DFT (r2SCAN) run on Bi2ZnRa2 [C2/c], point defect Zn_i^0, 30-atom supercell, referenced to the pure elements finished: E_form = 1.1 eV
DFT (r2SCAN) run on ScGe2 [C2/c], neutral Ge vacancy (site 2 of 3), 48-atom cell, Ge-rich finished: E_form = 1.2 eV
WC run on InNiRh2C [P4/mmm], point defect v_Ni^0, 30-atom supercell, referenced to the pure elements (remark: doubtful: it includes the strain energy of another functional's geometry) finished: E_form = 0.7 eV
vdW-DF-cx run on RuCu2O5 [C2/m], neutral Cu-on-Ru antisite, 32-atom cell, from the pure elements (remark: doubtful: it includes the strain energy of another functional's geometry) finished: E_form = 3.9 eV
r2SCAN+SOC run on BiNbTi6 [Amm2], point defect He_i^0, 32-atom supercell, referenced to the pure elements (remark: doubtful: it includes the strain energy of another functional's geometry) finished: E_form = 2.4 eV
DFT (PBEsol) run on Rh5Sc2P2 [P4/mmm], point defect v_P^0, 36-atom supercell, referenced to the pure elements finished: E_form = 3.6 eV
DFT (PBEsol) run on Al4AgAu3La2 [P-4m2], point defect Au_Al^0 (site 2 of 3), 30-atom supercell, referenced to the pure elements finished: E_form = 0.9 eV
SevenNet-0 (machine-learned potential) run on Zn6S3Se2Te [Cm], neutral Te-on-S antisite (site 1 of 3), 36-atom cell, from the pure elements finished: E_form = 0.8 eV
WC run on ordered Mg0.2Hg0.4Zn0.4S [R3m], point defect v_S^0 (site 1 of 5), 30-atom supercell, referenced to the pure elements (remark: doubtful: it includes the strain energy of another functional's geometry) finished: E_form = 2.9 eV
DFT (PBEsol) run on Y2Pd3RhGe4 [P-4m2], neutral Pd vacancy (4-fold site), 40-atom cell, from the pure elements finished: E_form = 2.0 eV
SevenNet-0 (machine-learned potential) run on CdZn5SSe5 [Cm], neutral Zn vacancy (site 5 of 5), 36-atom cell, from the pure elements finished: E_form = 2.4 eV
DFT (PBEsol) run on Al2Hf8C3N3 [P-3m1], point defect v_Hf^0 (next to 3 C), 48-atom supercell, referenced to the pure elements finished: E_form = 5.6 eV
DFT (PBEsol) run on La2Au7Al3 [P2/m], neutral Au vacancy (site 5 of 5), 24-atom cell, from the pure elements finished: E_form = 1.3 eV
hybrid DFT (HSE06) run on ZrPdSn [P63/mmc], neutral Pd-on-Sn antisite, 36-atom cell, from the pure elements (remark: doubtful: it includes the strain energy of another functional's geometry) finished: E_form = -0.3 eV
PBEsol+D3(BJ) run on HgRb2C4N4 [I41/amd], point defect C_N^0, 44-atom supercell, referenced to the pure elements (remark: doubtful: it includes the strain energy of another functional's geometry) finished: E_form = 5.6 eV
DFT (r2SCAN) run on CaLa3In12 [P4/mmm], neutral La vacancy (site 1 of 2), 32-atom cell, from the pure elements finished: E_form = 3.1 eV
TM run on AlGaS2Se [Cm], point defect Ga_Al^0, 30-atom supercell, referenced to the pure elements (remark: doubtful: it includes the strain energy of another functional's geometry) finished: E_form = 0.8 eV
r2SCAN+D3(BJ)-ATM run on ordered Mg0.2Hg0.8Se0.2Te0.8 [Imm2], point defect v_Te^0 (site 3 of 4), 30-atom supercell, referenced to the pure elements finished: E_form = 1.9 eV
OFR2 run on ZnSc3O [Pm-3m], point defect Ar_i^0, 40-atom supercell, referenced to the pure elements (remark: doubtful: it includes the strain energy of another functional's geometry) finished: E_form = 6.0 eV
vdW-DF3-opt2 run on Bi2Se3 [P-1], neutral Se vacancy (4-fold site), 30-atom cell, Bi-rich (remark: doubtful: it includes the strain energy of another functional's geometry) finished: E_form = 1.1 eV
PET-OMat-S (machine-learned potential) run on ordered Ta1.5Nb0.5Mo [P4/mmm], point defect v_Mo^0, 24-atom supercell, referenced to the pure elements finished: E_form = 3.2 eV
PET-OMAD-S (machine-learned potential) run on InPd4Ca2Sb3 [P-4m2], point defect In_Pd^0 (site 3 of 3), 30-atom supercell, referenced to the pure elements finished: E_form = 1.6 eV
DFT (r2SCAN) run on BaMg2LaCo [P4/mmm], neutral Co vacancy, 30-atom cell, from the pure elements finished: E_form = -0.2 eV
r2SCAN+SOC run on AlPtO4 [I41md], point defect Pt_Al^0, 24-atom supercell, referenced to the pure elements (remark: doubtful: it includes the strain energy of another functional's geometry) finished: E_form = 6.3 eV